{"compound": "AlNi4Mg12Ca2LiO20", "space_group": "No. 2", "system": "(001)-oriented surface", "method": "band alignment (HSE06, as a correction to r2SCAN+U+rVV10)", "barrier for electrons from silicon by HSE06 at the most stable face [eV]": 4.54, "barrier for holes from silicon by HSE06 at the most stable face [eV]": -0.72, "limiting barrier from silicon by HSE06 [eV]": -0.72}